Simulation summary

According to r2SCAN+rVV10//rev-vdW-DF2, the reaction MoO2(CH3C(O)CHC(CH2)O)(acac)* → MoO2(acac)* + CH3C(O)CHC(CH2)O* on Mo(321) (acac: acetylacetonate) (remark: this method puts whole depositions too far uphill) has an energy change of the surface reaction, each species adsorbed on its own of -1.22 eV. According to optB88-vdW//rev-vdW-DF2, the reaction cyclo[C(CH2CH3)(O)CHCHCHCHCH]* → PhEt* + O* on Ru(0001) (PhEt: ethylbenzene) (remark: not checked against measurements) has an energy change of the surface reaction, each species adsorbed on its own of -1.33 eV.